We ran RPBE on Si substituting for Mo at the (112)[1-10] symmetric tilt grain boundary in C11b MoSi2 (1.22 solute atoms per nm²) (remark: not checked against measurements) and found that its segregation energy from the same sort of site in bulk MoSi2 (negative if bound) (most stable site) is -2.52 eV.